crystal & space group & method & result \\
\hline
orthorhombic intermetallic SrCuZn$_{2}$Al & Imm2, orthorhombic & r2SCAN & average Bader volume of Sr 18.8 Å^3; average Bader volume of Cu 22.4 Å^3; average Bader volume of Zn 20.7 Å^3; average Bader volume of Al 15.4 Å^3 \\
V3(PO4)4 & C2/c & r2SCAN+U+rVV10 & average Bader volume of V 7.1 Å^3; average Bader volume of P 2.9 Å^3; average Bader volume of O 15.3 Å^3 \\
Li6Yb(BO3)3 & P21/c & r2SCAN & average Bader volume of Li 3.0 Å^3; average Bader volume of Yb 11.9 Å^3; average Bader volume of B 1.6 Å^3; average Bader volume of O 16.6 Å^3 \\
Nb6WPt & I4/mmm & r2SCAN & average Bader volume of Nb 16.1 Å^3; average Bader volume of W 19.9 Å^3; average Bader volume of Pt 22.0 Å^3 \\
saltonseaite (MnNaK$_{3}$Cl$_{6}$) & - & r2SCAN+U+rVV10 & average Bader volume of K 20.6 Å^3; average Bader volume of Na 9.5 Å^3; average Bader volume of Mn 11.1 Å^3; average Bader volume of Cl 32.8 Å^3 \\
orthorhombic scandium ruthenium silicide (Sc$_{2}$Ru$_{3}$Si$_{5}$) & Ibam, orthorhombic & r2SCAN & average Bader volume of Sc 11.0 Å^3; average Bader volume of Ru 19.8 Å^3; average Bader volume of Si 14.3 Å^3 \\
monoclinic Tl$_{4}$SiS$_{4}$ & Cc, monoclinic & r2SCAN+rVV10 & average Bader volume of Tl 30.0 Å^3; average Bader volume of Si 5.6 Å^3; average Bader volume of S 29.2 Å^3 \\
orthorhombic Ba$_{2}$PN$_{3}$ & Cmce, orthorhombic & r2SCAN & average Bader volume of Ba 23.9 Å^3; average Bader volume of P 4.1 Å^3; average Bader volume of N 16.2 Å^3 \\